{"compound": "elementary step SiH3CH3* → SiH2CH3* + H* on the Si termination of tetragonal MoSi2(112) at 16.9 nm⁻² F precoverage", "system": "1.24 nm² cell", "method": "r2SCAN+rVV10//rev-vdW-DF2", "remark": "the same calculation in rev-vdW-DF2 missed its lab check on clean surfaces' barriers; the layer has a lower arrangement that the search missed; the surface itself rearranges; the layer rearranges into a higher form than its reference, and a lower one may exist; may include a further rebuilding of the surface; only an estimate, as no saddle converged", "ETS relative to the gas-phase reactant [eV]": 1.23}
{"compound": "the reaction CH3OH* → CH3O* + H* on Ir(111) precovered with 1.9 acac per nm²", "system": "1.61 nm² cell, acac: acetylacetonate", "method": "optB88-vdW//rev-vdW-DF2", "remark": "the same calculation in rev-vdW-DF2 missed its lab check on clean surfaces' barriers; the barrier may be too high, as the path starts above the reactants' lowest state; any barrier to entering the layer is left out", "ETS relative to the gas-phase reactant [eV]": -0.07}
{"compound": "reaction Cu(acac)2* → Cu(CH3C(O)CHC(CH2)O)(acac)* + H* on Al-terminated θ-CuAl2(001) precovered with 16.4 H per nm²", "system": "1.83 nm² cell, acac: acetylacetonate", "method": "rev-vdW-DF2", "remark": "this method missed its lab check on clean surfaces' barriers; the barrier may be too high, as the path starts above the reactants' lowest state; the surface itself rearranges; the layer rearranges into a higher form than its reference, and a lower one may exist; may include a further rebuilding of the surface", "ETS relative to the gas-phase reactant [eV]": -2.37}
{"compound": "elementary step RhF6* → RhF5* + F* on Si-covered Rh(111) with 9.9 preadsorbed Si atoms per nm²", "system": "1.01 nm² cell", "method": "RPBE//rev-vdW-DF2", "remark": "further bonds break past the saddle", "ETS relative to the gas-phase reactant [eV]": -6.49, "transition-state destabilisation relative to the clean surface, both energies referenced to the gas (positive = less stable) [eV]": -4.19}
{"compound": "elementary step H2O* → OH* + H* on I-covered Mo(321) with 6.3 preadsorbed I atoms per nm²", "system": "1.11 nm² cell", "method": "RPBE//rev-vdW-DF2", "remark": "any barrier to entering the layer is left out", "ETS relative to the gas-phase reactant [eV]": 0.42}
{"compound": "the reaction CoCl2* → CoCl* + Cl* on Co/Si-terminated CoSi(100) precovered with 13.7 Si per nm²", "system": "1.17 nm² cell", "method": "RPBE//rev-vdW-DF2", "remark": "the saddle has no imaginary mode on a rigid slab; the top lies below the separated reactants or products", "ETS relative to the gas-phase reactant [eV]": -2.41, "transition-state destabilisation relative to the clean surface, both energies referenced to the gas (positive = less stable) [eV]": -0.31}
{"compound": "reaction Rh(CH2CHCH2)(CO)2* → Rh(CO)2* + CH2CHCH2* on Si-terminated MnP-type RhSi(011) (axes b < a < c) precovered with 7.6 CH3 per nm²", "system": "1.58 nm² cell", "method": "r2SCAN+rVV10//rev-vdW-DF2", "remark": "the same calculation in rev-vdW-DF2 missed its lab check on clean surfaces' barriers; the saddle has no imaginary mode on a rigid slab; the layer rearranges into a higher form than its reference, and a lower one may exist; the search may have missed a lower arrangement of the layer", "ETS relative to the gas-phase reactant [eV]": -0.75, "transition-state destabilisation relative to the clean surface, both energies referenced to the gas (positive = less stable) [eV]": 2.24}
{"compound": "SiH2Cl2(ads) → SiH2Cl(ads) + Cl(ads) on tetragonal WSi2(112) (Si termination, Cl precoverage 8.0 nm⁻²)", "system": "1.24 nm² cell", "method": "RPBE//rev-vdW-DF2", "remark": "the layer has a lower arrangement that the search missed; the barrier may be too high, as the path starts above the reactants' lowest state; the surface itself rearranges; counts from the reactant's rearranged layer; the top may be too high, as its layer is in a higher form than the reactant's; may include a further rebuilding of the surface", "ETS relative to the gas-phase reactant [eV]": 3.34, "transition-state destabilisation relative to the clean surface, both energies referenced to the gas (positive = less stable) [eV]": 2.56}
{"compound": "the reaction SiH2I2* → SiHI2* + H* on Si-terminated PtSi(011) (axes b < a < c) precovered with 3.8 CH3 per nm²", "system": "1.58 nm² cell", "method": "r2SCAN+rVV10//rev-vdW-DF2", "remark": "the same calculation in rev-vdW-DF2 missed its lab check on clean surfaces' barriers; any barrier to entering the layer is left out", "ETS relative to the gas-phase reactant [eV]": -0.41}
{"compound": "cleavage of AlH(CH3)2* into Al(CH3)2* + H* on a RuAl(100) slab terminated by Al and pre-covered by 11.2 CO per nm²", "system": "1.07 nm² cell", "method": "r2SCAN+rVV10//rev-vdW-DF2", "remark": "the same calculation in rev-vdW-DF2 missed its lab check on clean surfaces' barriers; the surface itself rearranges; the layer rearranges into a higher form than its reference, and a lower one may exist", "ETS relative to the gas-phase reactant [eV]": 0.67}
{"compound": "reaction Ni(CH2CHCH2)2* → Ni(CH2CHCH2)* + CH2CHCH2* on Ni-terminated δ-Ni2Si(100) (axes b < a < c) precovered with 2.9 N(CH3)2 per nm²", "system": "1.05 nm² cell", "method": "optB88-vdW//rev-vdW-DF2", "remark": "the same calculation in rev-vdW-DF2 missed its lab check on clean surfaces' barriers; the layer rearranges into a higher form than its reference, and a lower one may exist; DFT didn't follow the whole path", "ETS relative to the gas-phase reactant [eV]": -1.04}
{"compound": "(CH3)2NNH2* → N(CH3)2* + NH2* on PF3/Ru(0001) (PF3 precoverage = 2.9 nm⁻²)", "system": "1.02 nm² cell", "method": "optB88-vdW//rev-vdW-DF2", "remark": "the same calculation in rev-vdW-DF2 missed its lab check on clean surfaces' barriers; any barrier to entering the layer is left out", "ETS relative to the gas-phase reactant [eV]": -1.80}
{"compound": "reaction O2* → 2 O* on Si-terminated Mo3Si(110) precovered with 17.0 O per nm²", "system": "1.35 nm² cell", "method": "RPBE//rev-vdW-DF2", "remark": "the layer has a lower arrangement that the search missed; the surface itself rearranges; counts from the reactant's rearranged layer; the search may have missed a lower arrangement of the layer; may include a further rebuilding of the surface; any barrier to entering the layer is left out", "ETS relative to the gas-phase reactant [eV]": -1.88}
{"compound": "reaction Ni(EtCp)2* → Ni(cyclo[C(CHCH3)CHCHCHCH])(EtCp)* + H* on Ni/Si-terminated NiSi(111) precovered with 1.3 (EtCp) per nm²", "system": "1.54 nm² cell", "method": "optB88-vdW//rev-vdW-DF2", "remark": "the same calculation in rev-vdW-DF2 missed its lab check on clean surfaces' barriers; any barrier to entering the layer is left out", "ETS relative to the gas-phase reactant [eV]": -1.42}
{"compound": "the reaction Ni(CO)4* → Ni(CO)3* + CO* on Si-terminated NiSi2(111) precovered with 2.6 N(CH3)2 per nm²", "system": "1.15 nm² cell", "method": "optB88-vdW//rev-vdW-DF2", "remark": "the same calculation in rev-vdW-DF2 missed its lab check on clean surfaces' barriers", "ETS relative to the gas-phase reactant [eV]": 0.31}
{"compound": "reaction AlH3(N(CH3)3)* → AlH3* + N(CH3)3* on Al/Sc-terminated Al3Sc(111) precovered with 2.5 (MeCp) per nm²", "system": "2.03 nm² cell", "method": "rev-vdW-DF2", "remark": "this method missed its lab check on clean surfaces' barriers; the surface itself rearranges; the layer rearranges into a higher form than its reference, and a lower one may exist; may include a further rebuilding of the surface", "ETS relative to the gas-phase reactant [eV]": -0.32}